Task: estimate the PBEsol result for CeCoNiAs2 (P4/nmm) (ε_[110] = -3.6%, uniaxial).
Answer: atomic volume 15 A^3/atom